DFT results

crystal  symmetry  functional  result
monoclinic Ca2 Co1 Ir1 O6  P2<sub>1</sub>/c  r2SCAN+U  m<sub>h</sub>* along b 4.3 m₀; hole effective mass at 15 degrees from the crystallographic c direction 8.5 m₀; m<sub>h</sub> at 15° to the (100) plane normal 12 m₀
monoclinic Cl6 Cu1 Na1 Zn2  C2/c  r2SCAN+rVV10  hole effective mass at 20 degrees from the crystallographic c direction 13 m₀; hole effective mass along a direction 8° from [101] 35 m₀
Ca2ZnAsN  P21/m  r2SCAN meta-GGA  m<sub>h</sub>* along b 0.11 m₀; effective mass of holes in the c direction 1.1 m₀; effective mass of holes normal to the (100) plane 1.6 m₀
tetragonal AgGaS<sub>2</sub>  -  r2SCAN meta-GGA  hole effective mass in the ab plane 1.3 m₀; effective mass of holes in the c direction 0.71 m₀
triclinic Cl6 Co1 Cu1 Tl1  P1  r2SCAN+U+rVV10  hole effective mass along a direction 7° from [011] 1.7 m₀; hole effective mass along a direction 3° from [01−1] 2.8 m₀; m<sub>h</sub> at 7° to the (100) plane normal 6.8 m₀
Bi3Mg2Nb3O14  R-3m  r2SCAN meta-GGA  hole effective mass in the ab plane 3.7 m₀; effective mass of holes in the c direction 0.98 m₀
double perovskite La<sub>2</sub>CoTiO<sub>6</sub>  -  r2SCAN+U  hole mass 15° off the ab-plane normal 4.8 m₀; m<sub>h</sub>* along b 8.1 m₀; effective hole mass along a direction 15° from the a axis 16 m₀
monoclinic C<sub>16</sub>H<sub>13</sub>BN<sub>2</sub>  P2<sub>1</sub>  r2SCAN+rVV10  m<sub>h</sub>* along b 1.8 m₀
orthorhombic Ba1 Ge1 Hg1 S4  Ama2  r2SCAN+rVV10  m<sub>h</sub>* along b 0.48 m₀; effective mass of holes in the c direction 1.2 m₀; m<sub>h</sub>* (∥ a) 4.1 m₀
tetragonal TaO(PO<sub>4</sub>)  -  r2SCAN meta-GGA  hole effective mass in the ab plane 2.6 m₀; effective mass of holes in the c direction 1.8 m₀
monoclinic Li1 Na1 Se2 Sn1  C2/m  r2SCAN+rVV10  hole effective mass along a direction 2° from [10−1] 1.5 m₀; hole mass 25° off the ab-plane normal 2.0 m₀; m<sub>h</sub>* along b 2.5 m₀
orthorhombic F1 O1 Sc1  Pnma  r2SCAN meta-GGA  m<sub>h</sub>* (∥ a) 2.7 m₀; m<sub>h</sub>* along b 4.5 m₀; effective mass of holes in the c direction 5.8 m₀
rhombohedral Ca3 N2  R-3c  r2SCAN meta-GGA  hole effective mass in the ab plane 2.1 m₀; effective mass of holes in the c direction 3.1 m₀
triclinic Cl1 Cu1 Gd1 O6 Se2  P-1  r2SCAN meta-GGA  hole effective mass at 11 degrees from the crystallographic c direction 23 m₀
trigonal Ba3 Bi2 O9 Sr1  P-3m1  r2SCAN meta-GGA  hole effective mass in the ab plane 2.4 m₀; effective mass of holes in the c direction 3.0 m₀
orthorhombic Br3 P1  Pnma  r2SCAN+rVV10  m<sub>h</sub>* along b 1.6 m₀; effective mass of holes in the c direction 1.8 m₀; m<sub>h</sub>* (∥ a) 2.6 m₀
triclinic As1 S4 Y1  P-1  r2SCAN+rVV10  effective mass of holes at 9° to the ac-plane normal 0.95 m₀; hole effective mass at 8 degrees from the crystallographic c direction 3.2 m₀; effective hole mass along a direction 6° from the a axis 6.7 m₀
BaTi6O12  C2/m  r2SCAN+U  m<sub>h</sub>* along b 3.2 m₀; effective hole mass along a direction 16° from the a axis 17 m₀; hole mass 16° off the ab-plane normal 28 m₀
trigonal H6 O6 Pt1 Rb2  P-3  r2SCAN+rVV10  hole effective mass in the ab plane 27 m₀; effective mass of holes in the c direction 1.9 m₀
orthorhombic Ag1 Ba1 Ho1 S1 Se2  Cmcm  r2SCAN+rVV10  m<sub>h</sub>* (∥ a) 0.36 m₀; m<sub>h</sub>* along b 0.94 m₀; effective mass of holes in the c direction 1.3 m₀
tetragonal C<sub>16</sub>H<sub>6</sub>O<sub>10</sub>V<sub>2</sub>  I4<sub>1</sub>22  r2SCAN+rVV10  effective mass of holes in the c direction 0.69 m₀
rhombohedral ordered In<sub>0.5</sub>Al<sub>0.5</sub>F<sub>3</sub>  R-3  r2SCAN meta-GGA  hole effective mass in the ab plane 9.2 m₀; effective mass of holes in the c direction 9.5 m₀
triclinic Bi1 Mn1 O5 P1  P-1  r2SCAN+U  m<sub>h</sub>* (∥ a) 5.6 m₀
monoclinic Yb(CH<sub>3</sub>ON)<sub>2</sub>(HCO<sub>2</sub>)<sub>3</sub>  C2  r2SCAN meta-GGA  hole mass 22° off the ab-plane normal 3.4 m₀; m<sub>h</sub>* along b 15 m₀; hole effective mass along a direction 3° from [10−1] 20 m₀
tetragonal Ag2 Mg1 Sn1 Te4  I-42m  r2SCAN+rVV10  hole effective mass in the ab plane 0.48 m₀; effective mass of holes in the c direction 0.61 m₀
monoclinic Br2 Cl4 K2 Os1  C2/m  r2SCAN+rVV10  m<sub>h</sub>* along b 2.0 m₀; hole mass 19° off the ab-plane normal 3.0 m₀; effective hole mass along a direction 19° from the a axis 9.6 m₀
RbTl3Cr2Cl9  P-3m1  r2SCAN+U+rVV10  hole effective mass in the ab plane 2.6 m₀; effective mass of holes in the c direction 5.4 m₀
RbEuW2O8  C2/c  r2SCAN meta-GGA  m<sub>h</sub> at 9° to the (100) plane normal 4.3 m₀; m<sub>h</sub>* along b 7.8 m₀; hole effective mass at 9 degrees from the crystallographic c direction 12 m₀
monoclinic Cu1 Ir1 S2  P2/m  r2SCAN meta-GGA  m<sub>h</sub> at 16° to the (100) plane normal 1.1 m₀; hole effective mass at 16 degrees from the crystallographic c direction 1.4 m₀; m<sub>h</sub>* along b 1.9 m₀
triclinic Pd1 Se3 Te1  P-1  r2SCAN+rVV10  effective mass of holes at 7° to the ac-plane normal 0.27 m₀; hole mass 14° off the ab-plane normal 0.87 m₀; effective hole mass along a direction 12° from the a axis 1.5 m₀
C12H8Cu2N4S3  P2/c  r2SCAN+rVV10  m<sub>h</sub>* along b 2.1 m₀; effective hole mass along a direction 2° from the a axis 11 m₀
monoclinic Eu1 K5 Mo4 O16  P2/m  r2SCAN meta-GGA  hole effective mass along a direction 14° from [101] 4.8 m₀; m<sub>h</sub>* along [10−1] 11 m₀